HSE06 run on ordered Hf0.5Zr0.5S2 (C2/m) finished: calculated energy gap = 1.50 eV
PBEsol run on In3AlGa2P6 (P31m), P(Ga)^× defect, 36-atom simulation cell finished: calculated largest Eg near the Fermi energy = 0.378 eV, calculated electronic gap between occupied and empty levels = 0.378 eV
SevenNet-l3i5 (machine-learned potential) run on Hf4CN (010) surface (Cmmm), 7.5 Å thick film finished: E_surf = 1.16 J/m2
PBEsol run on IrCoNiAl3 (P4mm) finished: enthalpy of formation = -0.74 eV/atom
LDA run on In2CS (11-20) surface (P3m1), 5.7 Å thick film finished: conduction band minimum below the vacuum level = 4.95 eV
r²SCAN run on Ti5MoIr6 (Pm), neutral Ir vacancy (site 4 of 6), 24-atom cell, from the pure elements finished: ΔEf = 2.32 eV
optB88-vdW run on TaW5 (100) surface (P2/m), 8.2 Å thick film finished: E_vac − EF = 4.38 eV
PBEsol run on SnGe2 (100) surface (C2/m), slab thickness 12.6 Å, H-passivated finished: calculated energy gap = 0.21 eV
PBE run on InBi (001) surface (P4/nmm), 9.8 Å thick film (remark: doubtful: it includes the strain energy of another functional's geometry) finished: E_surf = 0.17 J/m2
rev-vdW-DF2 run on Ge2SbGaTe5 (P3m1), Cd substituting for Ga, 1 in 4 finished: ΔE_sub = -0.03 eV
MACE-MPA-0 (machine-learned potential) run on MgRuSn4 (I4/mcm), v(Ru)^× defect, 24-atom cell, chemical potentials of the pure elements finished: ΔEf = 1.64 eV
PBEsol run on Ta2NbC3 (P-3m1), Ta(Nb)^× defect, 24-atom simulation cell finished: mean density of states in a window of roughly ±0.4 eV centred on EF = 0.316 states/eV per atom
PBE run on Ti3Se4 (0001) surface (P63/m), 7.1 Å thick film finished: mean density of states in a window of roughly ±0.2 eV centred on EF = 0.904 states/eV per atom
PBEsol run on WGeSi, (010) surface slab, ~8 Å thick ({001} of the parent tetragonal lattice), outermost Ge replaced by Ta finished: mean density of states in a window of roughly ±0.2 eV centred on EF = 0.437 states/eV per atom
PBEsol run on RuO2 (001) surface (Pa-3), 7.2 Å thick film finished: mean density of states in a window of roughly ±0.2 eV centred on EF = 0.522 states/eV per atom
r²SCAN run on alpha-quartz SiO2 (0001) surface (P3221), 7.4 Å thick film finished: ionization potential (IP) = 8.82 eV; vs measured: SiO2 (amorphous): ionisation energy 9.4 eV
PBE run on Sc3In2N5 (C2/m) finished: unit cell dimension a = 10.71 Å, lattice constant b = 3.266 Å, c-axis lattice parameter = 7.970 Å, cell angle beta (conventional cell) = 119.4 deg
LDA run on ZrTi3Te4P2, v(P)^× defect (next to 4 Ti and 2 Zr) in a sheet, 20-atom cell, chemical potentials of the pure elements (remark: doubtful: it includes the strain energy of another functional's geometry) finished: ΔEf = 4.22 eV
PET-MAD-S 1.6 (machine-learned potential) run on Cu2IBr (P-4m2) finished: mixing enthalpy with respect to F-43m CuI and F-43m CuBr = 6.234 meV atom⁻¹
r²SCAN+rVV10 run on MnSbS3 (R-3), v(S)^× defect, 30-atom cell, chemical potentials of the pure elements (remark: doubtful: it includes the strain energy of another functional's geometry) finished: ΔEf = 0.56 eV
rev-vdW-DF2 run on ordered Zr0.5Ti0.5Si2 (Amm2), v(Si)^× defect (site 4 of 4), 30-atom cell, chemical potentials of the pure elements (remark: doubtful: it includes the strain energy of another functional's geometry) finished: ΔEf = 1.54 eV
PBEsol run on Fe2CoNi (001) surface (Cmcm), 8.1 Å thick film finished: E_vac − EF = 4.91 eV
PET-MAD-S 1.6 (machine-learned potential) run on ordered Sn0.25Si0.75 (R-3m), v(Si)^× defect (next to 1 Si and 3 Sn), 32-atom host supercell, Si-rich regime finished: ΔEf = 1.48 eV
LDA run on CoPd (R-3m), (11-20) surface, 5.4 Å film finished: magnetic moment = 1.11 μ_B/atom
PET-OMat-S (machine-learned potential) run on Mg2In4SbAs (Cc) finished: VRH shear modulus G = 7.19 GPa, aggregate Young's modulus Y (VRH) = 19.88 GPa, Γ-point frequency of the computational cell's topmost phonon branch = 253.7 cm^-1
PBE run on In2AlGaS6 (R3), Ga(In)^× defect (site 2 of 2), 30-atom simulation cell finished: mean outward displacement of first-shell atoms from the defect site = -0.103 Å, largest displacement of a host atom = 0.127 Å
PBE run on Zr3Ru3VSi2 (10-10) surface (P-62m), 17.2 Å thick film finished: E_surf = 2.54 J/m2
LDA run on BiSbTe3, sheet finished: conduction band minimum below the vacuum level = 4.80 eV
r²SCAN run on Mn2RuPtP2 (Pmn21) (remark: doubtful: it includes the strain energy of another functional's geometry) finished: enthalpy of formation = -0.58 eV/atom
PET-MAD-S 1.6 (machine-learned potential) run on YScInN3 (I4mm) (remark: without LO-TO splitting) finished: highest phonon wavenumber at q = 0 (without LO–TO splitting) = 587 cm^-1
PBE+D3(BJ) run on Sn2Pt2S2SbSe5 (P3m1), middle one of the dopant pairs finished: unit cell dimension a = 7.692 Å, c-axis lattice parameter = 10.21 Å, closest separation of the Sb atom pair = 4.804 Å
PW91 run on Sc5AlN6 (C2/m) finished: calculated energy gap = 0.15 eV